Computed values

optB88-vdW run on BaSrPt₂As₂ (P3̄m1) finished: formation energy from the elements = -1.06 eV atom⁻¹
DFT-PBEsol run on Rb₂CaThO₄ (P2/m) finished: frequency of the lowest Γ-point optical mode (negative values denote imaginary frequencies) = 52.25 cm-1, one-third of the trace of the high-frequency dielectric tensor = 3.617, n_avg (long-wavelength limit, mean over directions) = 1.902
DFT (r2SCAN) run on Al₃BPAsSb₂ (Amm2) finished: formation energy from the elements = -0.09 eV atom⁻¹
DFT-PBEsol run on AgInSn₂ (P4/mmm), +4.5% shear strain between [100] and [001] finished: frequency of the lowest Γ-point optical mode (negative values denote imaginary frequencies) = 38.00 cm-1
DFT (LDA) run on Ta₂AuSi (P4/mmm) finished: density of states within about 0.2 eV of the Fermi energy = 0.495 states/eV per atom, mean carrier speed at the Fermi energy = 4.609 10⁵ m/s
PET-OMat-S (machine-learned potential) run on NaK₂AgO₂ (I4/mmm) (remark: without LO-TO splitting) finished: highest-frequency Γ mode without LO–TO splitting = 542 cm-1
rev-vdW-DF2 run on Sr₄PbSe₅ (I4/m) finished: average volume per atom = 30.9 A^3/atom
PET-OMat-S (machine-learned potential) run on TlSbF₆ (R3̄m), +1.5% shear strain between [1-100] and [11-20] finished: strain energy Es = -0.968 meV/atom, tangential stress = 0.066 GPa
r²SCAN+D3(BJ)-ATM+SOC run on Au₃Ag (Cmmm) finished: density of states within about 0.2 eV of the Fermi energy = 0.288 states/eV per atom, mean carrier speed at the Fermi energy = 11.75 10⁵ m/s
PET-MAD-S 1.6 (machine-learned potential) run on BeTe (F-43m) finished: average volume per atom = 22.7 A^3/atom
DFT (LDA) run on LuZn (Pm3̄m), on the lattice of ScZn finished: C44 = 79.35 GPa, Poisson's ratio (Hill) = 0.331, longitudinal sound velocity vl (polycrystalline) = 4.072 km s⁻¹, polycrystalline shear wave velocity = 2.047 km s⁻¹, Debye temperature (elastic) = 264.6 K
MS-PBEl run on ScSe (P6̄m2) finished: density of states within about 0.2 eV of the Fermi energy = 1.332 states/eV per atom, mean carrier speed at the Fermi energy = 2.421 10⁵ m/s, energy relative to the P63/mmc phase = 89.21 meV/atom
DFT (r2SCAN) run on Cs₂HgGeSe₄ (I4̄2m) finished: calculated Eg (direct) = 2.086 eV
DFT-PBEsol run on LiIrS₂ (P3m1) (remark: doubtful) finished: one-third of the trace of the high-frequency dielectric tensor = 9.927, n_avg (long-wavelength limit, mean over directions) = 3.151
MACE-MPA-0 (machine-learned potential) run on TmBi₂Se₄Br (P4/mmm) (remark: without LO-TO splitting) finished: highest-frequency Γ mode without LO–TO splitting = 178 cm-1
DFT-PBEsol run on TiCrC2 (R3m) finished: frequency of the lowest Γ-point optical mode (negative values denote imaginary frequencies) = 274.9 cm-1